First-principles data

[GGA-PBEsol] FeCo5Ni2(100) (I4/mmm), 8.7-Å-thick slab: magnetic moment = 1.57 μB/atom
[r2SCAN meta-GGA] MnCo2 (Cmcm), (001) surface, 3.9 Å film: magnetic moment = 2.48 μB/atom
[GGA-PBEsol] FeCoPt(11-20) (P-6m2), 4.1-Å-thick slab: magnetic moment = 1.74 μB/atom
[GGA-PBEsol] Zr3ScCo8Al4 (Pm-3m): magnetic moment = 0.20 μB/atom
[r²SCAN+rVV10] Mn3CdGe2 (P6/mmm): magnetic moment = 1.50 μB/atom
[r2SCAN meta-GGA] MoMn2Al(110) (P4/mmm), 4.2-Å-thick slab (remark: doubtful): magnetic moment = 1.28 μB/atom
[r2SCAN meta-GGA] Co (Fm-3m), (111) surface, 6.0 Å film: magnetic moment = 1.86 μB/atom
[GGA-PBEsol] PdNiF2 (R-3m): magnetic moment = 0.40 μB/atom
[HISS] Rb2MnHgCl6 (Fm-3m) (remark: not the ground state): magnetic moment = 0.50 μB/atom
[r2SCAN meta-GGA] Fe2CoPt3(010) (Cmmm), 11.4-Å-thick slab: magnetic moment = 1.64 μB/atom
[r2SCAN meta-GGA] YVO3 (Pnma), (100) surface, 11.2 Å film: magnetic moment = 0.40 μB/atom
[GGA-PBEsol] Cr2ZrS4, (001) film, about 11 Å thick (on the ordered crystal's own axes), with O for the outermost S: magnetic moment = 0.65 μB/atom
[GGA-PBEsol] FeCoGa(100) (I4mm), 5.7-Å-thick slab: magnetic moment = 1.23 μB/atom
[r2SCAN meta-GGA] CoTeO3 (Pnma) (remark: not the ground state): magnetic moment = 0.60 μB/atom
[GGA-PBEsol] EuRhSi3(100) (I4mm), 4.2-Å-thick slab: magnetic moment = 1.36 μB/atom
[optB86b-vdW] Co2ZnGe (P4/mmm), (110) surface, 4.0 Å film: magnetic moment = 0.42 μB/atom